r2SCAN+rVV10 run on OH-terminated amorphous SiO2 (4.1 OH nm⁻²), band of the symmetric C-H stretch of CH3 bonded to Si (2 modes per cell) at the reacting site after the step O-H* + O-SiMe2(NMe2)* → (O)2SiMe2* + HNMe2 (earlier: SiMe2(NMe2)2 binds at O-H and loses NMe2 as HNMe2), simulation cell of 1.5 nm² (remark: not checked against measurements; one small patch, and a learned potential made the glass; the product may have lower forms) finished: IR intensity per cell with the field normal to the surface = 0.5 km/mol
r2SCAN+rVV10 run on Si(001)(2×1)-H, band of the antisymmetric stretch of H bonded to two Si (one mode per cell) at the reacting site after the step H* + H* → H2(g) (with both atoms from the first of two neighbouring top atoms that aren't dimerised (SiH-H and SiH-H); each site atom also has an outer H), simulation cell of 2.4 nm² (remark: not checked against measurements; this method's intensities are noisy on Si and Ge, and weak ones by twofold or more; the product may have lower forms) finished: IR intensity per cell with the field normal to the surface = 5.5 km/mol
r2SCAN+rVV10 run on β-Si3N4(0001) with 6.0 NH2 and 6.0 NH per nm², band of the symmetric N-H stretch of weakly hydrogen-bonded NH2 bonded to Si (5 modes per cell) at the reacting site before the step N-H* + Hf(NMe2)4 → N-Hf(NMe2)3* + HNMe2, 1.5 nm² cell (remark: not checked against measurements) finished: IR intensity per cell with the field normal to the surface = 0.0 km/mol